Simulation summary

Within r2SCAN, F substituting for O (site 4 of 8) in SnGeSi2O8 [Pm] (12.5% F) is found to have a calculated maximum bandgap in the neighbourhood of the Fermi energy of 1.482 eV and a calculated E$_{gap}$ (HOMO-LUMO) of 0.000 eV. Within PBE+D4, the $\mathrm{I_{Se}}$ defect (site 7 of 7) in BaGa$_{4}$Se$_{7}$ [Pc] (on 1 of 14 sublattice sites) (remark: doubtful: it includes the strain energy of another functional's geometry) is found to have an energy of substitution of 1.2 eV. The $\mathrm{Hf_{i}}^{0}$ defect in AsHfI [P3m1] (-1% biaxial epitaxial strain on (0001) (ordered-phase indexing), 27-atom simulation cell) was studied in PBE+D3(BJ) (remark: doubtful), where its cell spin magnetic moment equals 0.150 μ_B and its maximum site-projected spin moment equals 0.015 μ_B. The $\mathrm{C_{N}}^{0}$ defect in CHfNTa [R3m] (28-site supercell) was studied in PBEsol, where its near-Fermi-level density of states (DOS, window half-width ≈ 0.4 eV) equals 0.275 states/eV per atom. Within PBE+D3(BJ), CdS$_{2}$Zn (11$\bar{2}$0) [R3m] (3.9 Å thick) is found to have an ionization potential (IP) of 6.1 eV. A free-standing 2D crystal of 2H-MoTe$_{2}$ [P6$_{3}$/mmc] (3L) was studied in GLLB-SC (remark: doubtful), where its average electron effective mass equals 0.56 m_e. A neutral N vacancy in Ta3CN2 [R32] (24-atom cell, from the pure elements) was studied in PET-OMat-S (machine-learned potential), where its defect formation energy equals 4.3 eV. N substituting for O (site 1 of 2) in SiCO4 [C2221] (12.5% N) was studied in PBEsol, where its cell spin magnetic moment equals 1 μ_B and its maximum site-projected spin moment equals 0.795 μ_B. GeC [Imm2] was studied in rev-vdW-DF2 (remark: doubtful), where its near-Fermi-level density of states (DOS, window half-width ≈ 0.2 eV) equals 0.314 states/eV per atom. Within PBEsol, CoRh (11$\bar{2}$0) [R$\bar{3}$m] (5.2 Å thick) (remark: doubtful) is found to have a magnetization M of 1.4 μ_B/atom. Within PBEsol, MgO$_{4}$W (110) [I4$_{1}$/amd] (9.5 Å thick) is found to have a specific surface energy of 0.5 J/m^2. HfSi$_{2}$Ti (010) [P2$_{1}$/m] (7.4 Å thick) was studied in LDA, where its WF equals 3.8 eV. Al$_{2}$PtTh [Cmcm] was studied in MACE-MPA-0 (machine-learned potential), where its ΔE$_{f}$ equals -0.8 eV per atom. A free-standing 2D crystal of Hf$_{3}$Se$_{8}$V [C2/m] (1 ML) was studied in optB88-vdW (remark: doubtful: it includes the strain energy of another functional's geometry), where its ΔE$_{f}$ equals -1.1 eV per atom. The $\mathrm{V_{Sc}}^{0}$ defect (site 1 of 2) in N$_{5}$Sc$_{4}$Y [C2/m] (30-site supercell) was studied in BLYP (remark: doubtful: the moment doesn't fit the electron count, so bands are partly filled on this k-mesh), where its cell spin magnetic moment equals 1.633 μ_B and its maximum site-projected spin moment equals 0.286 μ_B. Within PBE, WMo2S3Se3 [Cm] is found to have a hole effective mass m$_{h}$* harmonically averaged over directions of 0.809 m_e.